compound; symmetry; system; method; remark; result
trigonal In2Al4N5Sb; P3m1; -; DFT-HSE06; -; density of states within about 0.4 eV of the Fermi level 0.066 states/eV per atom
orthorhombic Ti2Ta2CoAl7; Imm2; -; DFT-PBEsol; -; "density of states within about 0.4 eV of the Fermi level 0.592 states/eV per atom; spin polarisation near the Fermi level -2.09 %; largest spin moment on one atom 0.464 μB"
orthorhombic La3Mg5ScGa6; F222; on the lattice of La3Y5ScGa6; DFT-r2SCAN; -; density of states within about 0.4 eV of the Fermi level 0.540 states/eV per atom
tetragonal ScAg2O4; I41/a; -; DFT-r2SCAN; doubtful: a missing or small moment may come from starting with too little spin, or none; density of states within about 0.4 eV of the Fermi level 0.505 states/eV per atom
Hf4TiSe8Te2; P3m1; -; vdW-DF-cx; -; density of states within about 0.4 eV of the Fermi level 0.283 states/eV per atom
Co9Se8; Fm-3m; -; DFT-r2SCAN; -; density of states within about 0.4 eV of the Fermi level 0.514 states/eV per atom
tetragonal TaRu2Al2Ge; I4/mmm; -; DFT-r2SCAN; -; density of states within about 0.4 eV of the Fermi level 0.394 states/eV per atom
HfZrTiWS8; P2/m; -; rev-vdW-DF2; -; density of states within about 0.4 eV of the Fermi level 0.381 states/eV per atom
orthorhombic Cu6BiSbSe8; Amm2; +3.6% biaxial strain in the (001) plane; r2SCAN-L; doubtful: the average over energy may be far from the value at the Fermi level itself, and can even change the other way; density of states within about 0.4 eV of the Fermi level 0.601 states/eV per atom
NbPdSi; Pnma; -1.2% biaxial strain in the (010) plane; DFT-HSE06; doubtful: the average over energy may be far from the value at the Fermi level itself, and can even change the other way; density of states within about 0.4 eV of the Fermi level 0.416 states/eV per atom
cubic Ta3TiMn8Ga4; Pm-3m; -; DFT-PBEsol; -; "density of states within about 0.4 eV of the Fermi level 0.742 states/eV per atom; spin polarisation near the Fermi level -76.54 %; largest spin moment on one atom 1.262 μB"
tetragonal Ni2CoCuIn8; P422; on the lattice of Ni2AgCuIn8; vdW-DF2; -; density of states within about 0.4 eV of the Fermi level 0.780 states/eV per atom
orthorhombic Nb2Sn3Ge; Fdd2; -; r2SCAN+D3(BJ); -; density of states within about 0.4 eV of the Fermi level 0.488 states/eV per atom
orthorhombic Sc4SbS2; Cmcm; -; vdW-DF-cx; -; density of states within about 0.4 eV of the Fermi level 0.606 states/eV per atom
tetragonal RuAuCd2In2; P4/mmm; -; HSE12s; doubtful; density of states within about 0.4 eV of the Fermi level 0.420 states/eV per atom
orthorhombic La2Cu2O5; Pbam; -0.8% biaxial strain in the (100) plane; DFT-PBEsol; -; "density of states within about 0.4 eV of the Fermi level 0.248 states/eV per atom; energy relative to the unstrained cell 0.990 meV/atom; mean in-plane stress, positive in tension -1.565 GPa"
ScMn6Al2Ge4; P-6m2; no spin; DFT (LDA); -; density of states within about 0.4 eV of the Fermi level 1.235 states/eV per atom
tetragonal CuAuLi8; I41/a; +1% biaxial strain in the (001) plane, other dimensions held; r2SCAN+SOC; -; density of states within about 0.4 eV of the Fermi level 0.342 states/eV per atom
orthorhombic Fe5Mn6Ge; Immm; -; DFT-PBEsol; doubtful; "density of states within about 0.4 eV of the Fermi level 1.115 states/eV per atom; spin polarisation near the Fermi level -1.66 %; largest spin moment on one atom 1.913 μB"
orthorhombic Sc7Ge2Te2; Imm2; -; DFT-PBEsol; -; density of states within about 0.4 eV of the Fermi level 1.023 states/eV per atom
monoclinic HfZr2Ni4As4; Pm; on the lattice of HfZr2Pd4As4; DFT-PBEsol; -; density of states within about 0.4 eV of the Fermi level 0.459 states/eV per atom
Fe5BPb2; I4/mcm; -; DFT (LDA); -; "density of states within about 0.4 eV of the Fermi level 1.084 states/eV per atom; spin polarisation near the Fermi level -56.16 %; largest spin moment on one atom 2.352 μB"
orthorhombic Nb2WIrO8; Imm2; -; r2SCAN+SOC; -; density of states within about 0.4 eV of the Fermi level 0.385 states/eV per atom
monoclinic IrRhPt4Al8; P2/m; -; DFT-PBEsol; -; "density of states within about 0.4 eV of the Fermi level 0.162 states/eV per atom; shear modulus (Hill average) 92.74 GPa; Young's modulus (Hill average) 237.1 GPa; Poisson's ratio (Hill average) 0.278; longitudinal speed of sound in a polycrystal 5.444 km/s; transverse speed of sound in a polycrystal 3.018 km/s"
Co6PtGe4; P3m1; +1.5% biaxial strain in the (0001) plane; DFT-r2SCAN; -; "density of states within about 0.4 eV of the Fermi level 0.700 states/eV per atom; spin polarisation near the Fermi level -41.08 %; largest spin moment on one atom 1.941 μB"
trigonal Ca3FeNb2O9; P-3m1; -; DFT-PBEsol; -; "density of states within about 0.4 eV of the Fermi level 0.160 states/eV per atom; spin polarisation near the Fermi level -86.24 %; largest spin moment on one atom 3.567 μB"
cubic MnRuZnGa; F-43m; spins up-up-down-down; DFT-r2SCAN; -; "density of states within about 0.4 eV of the Fermi level 0.628 states/eV per atom; largest spin moment on one atom 3.416 μB; energy relative to the parallel start 273.6 meV per Mn atom"
trigonal SrCuTeO6; P312; -; rSCAN; -; "density of states within about 0.4 eV of the Fermi level 0.294 states/eV per atom; spin polarisation near the Fermi level 88.05 %; largest spin moment on one atom 0.490 μB"
orthorhombic Ti3VO8; C222; -; DFT (LDA); -; "density of states within about 0.4 eV of the Fermi level 0.335 states/eV per atom; spin polarisation near the Fermi level 76.56 %; largest spin moment on one atom 0.821 μB"
Al3B3Sb4As2; P3m1; -; DFT-r2SCAN; -; density of states within about 0.4 eV of the Fermi level 0.067 states/eV per atom
monoclinic Ru5Rh; C2/m; +1.2% biaxial strain in the (001) plane; DFT-PBEsol; -; "density of states within about 0.4 eV of the Fermi level 0.898 states/eV per atom; energy relative to the unstrained cell 7.577 meV/atom; mean in-plane stress, positive in tension 7.298 GPa"
monoclinic PtNiSi2; Pm; -1.6% biaxial strain in the (001) plane; LAK; -; density of states within about 0.4 eV of the Fermi level 0.285 states/eV per atom